bare Ru(0001), bis(cyclopentadienyl)ruthenium adsorbed on a full inhibitor layer of pyridine (bound by pyridine → pyridine*; 2.5 per nm²), 1.57 nm² cell, gas at 10 Pa | transition-state theory on rev-vdW-DF2//r²SCAN+rVV10 (remark: not checked against measurements; with estimated vibrations) | log10 of the equilibrium fractional coverage by the intact molecule, ignoring reactions (250 °C) -6.8
dehydrated amorphous SiO₂ with 1.4 free OH groups per nm² and strained, exposed Si atoms, PH3 adsorbed, 1.45 nm² surface unit cell, gas-phase pressure of 10 Pa | transition-state theory on ωB97M-V//r²SCAN+rVV10 (remark: not checked against measurements; one patch of a glass that a learned potential made; the slab has a lower form) | log10 of the equilibrium fractional coverage by the intact molecule, ignoring reactions (250 °C) -6.9
amorphous Si3N4 with 4.3 NH2 and 4.3 NH per nm², bis(acetylacetonato)dioxomolybdenum adsorbed on a full inhibitor layer of acetic acid (bound by AcOH + NH2* → C2H3O2* + NH3; 4.3 per nm²), less one molecule per cell,, 1.16 nm² cell, gas at 10 Pa | transition-state theory on HSE06-D3(BJ)//r²SCAN+rVV10 (remark: not checked against measurements; crowded by its periodic images; one patch of a glass that a learned potential made; the slab has a lower form; with estimated vibrations) | log10 of the equilibrium fractional coverage by the intact molecule, ignoring reactions (250 °C) -4.6
clean (110) facet of W, tetrakis(ethylmethylamido)hafnium adsorbed on a full inhibitor layer of trimethoxy(propyl)silane (bound by Si(nPr)(OMe)3 → SiC5H13O2* + CH2O* + ½ H2; 2.0 per nm²), less one molecule per cell,, 1.48 nm² surface unit cell, gas-phase pressure of 10 Pa | transition-state theory on optB88-vdW//r²SCAN+rVV10 (remark: not checked against measurements; the reference layer relaxed to a lower form; with estimated vibrations) | log10 of the equilibrium fractional coverage by the intact molecule, ignoring reactions (250 °C) -2.2